Pb2MoO5 [C2/m] was studied in hybrid DFT (HSE06), where its magnetization M equals 0.0 μ_B/atom.
1:2 ordered perovskite barium magnesium tantalate was studied in DFT (r2SCAN), where its K_0 equals 146 GPa.
Within r²SCAN+U, CdMnSnO₄ [Imma] is found to have a shear modulus μ of 44 GPa and a modulus of elasticity of 119 GPa.
CaSc2Te4 [P2/m] was studied in DFT (r2SCAN), where its r2SCAN phonon thermal conductivity in the a direction at room temperature from Boltzmann transport theory equals 4.15 W m⁻¹ K⁻¹, its lattice thermal cond. κ_latt ∥ b (T = 300 K, r2SCAN, Boltzmann eq.) equals 4.89 W m⁻¹ K⁻¹, its c-axis κ_lat at room temperature from first-principles Boltzmann transport (r²SCAN) equals 2.64 W m⁻¹ K⁻¹, its Λ at κ_cum/κ_L = 0.5 (r2SCAN phonon BTE, 300 K) equals 25.4 nm, its isotopically pure average lattice thermal conductivity at room temperature (r2SCAN, BTE) equals 3.84 W m⁻¹ K⁻¹ and its four-phonon contribution to the total scattering rate of heat-carrying phonons at room temperature (BTE, r2SCAN) equals 6.7 %.
SmZnPO [R-3m] was studied in DFT (r2SCAN), where its D_calc equals 6.32 g/cm³ and its energy above the lowest-energy combination of other phases equals -79 meV/atom.
Ba₄Nb₂WO₁₂ [R3m] was studied in r²SCANh, where its average volume per atom equals 14 Å³/atom.
Sr₆Y₂Al₄O₁₅ [C2] was studied in DFT (r2SCAN), where its degree of cancellation of the positive thermal expansivity contribution by negative-γ phonon modes at room temperature (r2SCAN meta-GGA) equals 0.00 %, its fully quasi-harmonic mean linear thermal expansivity at room temperature computed with r2SCAN equals 10.8 10⁻⁶/K and its r2SCAN mismatch in average coefficient of linear thermal expansion over 300–1000 K against a target of 5 × 10⁻⁶/K equals 6.48 10⁻⁶/K.
Within Meep, on r²SCAN+rVV10 with the gap of HSE06, Pb₂SnO₄ (lead-tin yellow type I) [P4₂/mbc] is found to have an efficiency of one zone of a flat lens at a wavelength of 532 nm of 46.3 %.
Within DFT (r2SCAN), Hf₂PtCu [P2₁/m] is found to have a shear modulus μ of 55 GPa and a modulus of elasticity of 149 GPa.
Within DFT (r2SCAN), the (011) surface plane of Ga₈SiO₁₄ [Pmc2₁] (remark: may be polar) is found to have an E_surf of 1.1 J/m².
Within r²SCAN+rVV10, Ru₃PdGa₄ [Pmmm] is found to have a D_calc of 10.57 g/cm³, an energy above the lowest-energy combination of other phases of 3 meV/atom, an energy of cohesion of 5.05 eV atom⁻¹ and an electronic DOS g(E_F) of 0.31 per eV per atom.
Within DFT (r2SCAN), the (110) surface plane of Tb₂Rh₆Si [Fm-3m] is found to have an E_surf of 1.9 J/m².
6H hexagonal perovskite Ba₃Fe₂WO₉ (double counting: following, bands: pbesol, kelvin: 600, wavelength: 633) was studied in PBEsol+DMFT at 600 K with no U on the anions, where its theoretical paramagnetic bandgap E_g in the dynamical mean-field theory optics calculation equals 1.9 eV, its DMFT reflectance at 633 nm equals 17 %, its α(633 nm) from DMFT equals 0.8 per μm, its photon energy at which an insulator's DMFT absorption coefficient reaches 5 μm⁻¹ equals 3.6 eV and its α_sol (200 nm insulator film, DMFT) equals 11 %.
Within an optimally tuned hybrid with spin-orbit coupling, K₂NaAlAs₂ [Ibam] is found to have a theoretical bandgap energy of 2.4 eV.
NaBiTe2 [Fd-3m] was studied in r²SCAN+rVV10, where its wavenumber of the softest optical phonon equals 33 cm⁻¹ and its highest Γ-point phonon frequency including LO–TO splitting equals 164 cm⁻¹.
Zr₃Cu₄Si₄ [Immm] was studied in DFT (r2SCAN), where its room-temperature resistivity equals 46 μΩ-cm.
Zn₂TeS [I-42d] was studied in a fit to the RPA's screening (on r²SCAN's bands), where its inverse screening length μ equals 1.23 Å⁻¹.
Within r²SCAN, with independent particles, LaIrAs [I4₁md] is found to have a 193 nm k value of the film of 1.97, a film RI at 193 nm of 1.98 and a thickness for OD 3 at 193 nm of 54 nm.
Ga₂VO₄ [Imma] was studied in r²SCAN+U+rVV10, where its largest atomic magnetic moment equals 2.14 Bohr magnetons, its μ_0M_s equals 0.00 T, its magnitude of the spin polarization at the Fermi level equals 0.00 % and its lowest energy among non-FM spin configurations, referenced to FM equals -123 meV per magnetic atom.
ZrTa₂N [P4/nmm] was studied in Ziman's formula (on r²SCAN's electron-phonon coupling, with PBEsol's spin-orbit correction), where its phonon-limited TCR at room temperature (r2SCAN, including any SOC correction) equals 0.372 % per K.
Within a learned potential, harmonic, on a structure that the potential relaxed and DFT didn't, In3AsS2 [Pmn21] is found to have a frequency of the softest zone-centre optic mode with a machine-learning interatomic potential (negative when imaginary) of 32 cm⁻¹, a highest zone-centre mode wavenumber from an ML force field neglecting LO/TO splitting of 346 cm⁻¹, a minimum phonon frequency over cell-doubling q-points with a machine-learned interatomic potential (negative values denote imaginary frequencies) of 17 cm⁻¹, a most negative phonon frequency (MLIP, 0 if no imaginary modes) of 0 cm⁻¹, a maximum phonon frequency (machine-learning potential) of 351 cm⁻¹ and an average phonon frequency from a machine-learning interatomic potential of 171 cm⁻¹.
Within r²SCAN+rVV10, Sr₃Pt₂ [R-3] is found to have an E_form of -0.8 eV atom⁻¹.
Within r²SCAN, from the optical spectrum, V₆Cr₅Al [Immm] is found to have a plasma frequency of the Drude term of 3.49 eV.
Sr₂TeCl₂ [P-3m1] was studied in hybrid DFT (HSE06), where its theoretical direct gap E_g^dir equals 4.19 eV.
HfTi3 [P63/mmc] was studied in DFT (r2SCAN), where its shear modulus μ equals 53 GPa and its modulus of elasticity equals 138 GPa.
Sr₂Ti₃O₈ [C2/m] was studied in r²SCAN+U, where its D_calc equals 4.83 g/cm³.
SrCoSi [P4/nmm] was studied in DFT (r2SCAN), where its theoretical bandgap energy equals 0.0 eV.
Within G0W0@HSE06 with spin-orbit coupling, cubic ruthenium ditelluride (start: HSE06) is found to have an energy margin of the class assignment at the G0W0 level of 0.58 eV and a signed inversion gap at the G0W0 level (negative when bands are inverted) of 0.58 eV.
Within DFT (r2SCAN), the (001) surface plane of ZrMo₂Al₄ [I4/mmm] is found to have a workfunction of 3.9 eV.
As₃Te₂ [R-3m] was studied in Meep, on r²SCAN+rVV10, where its wire-grid polarisation extinction ratio for 248 nm light equals 22.6 dB and its TM transmittance of the wire-grid polarizer at 248 nm equals 55 %.
Within DFT (r2SCAN), Co₂O₃ (cobalt(III) oxide) [Pbcn] is found to have a K_0 of 287 GPa.
Tb₄TeS₃ [P6₃/mmc] was studied in r²SCAN+rVV10, from the optical spectrum, where its plasma frequency of the Drude term equals 2.74 eV.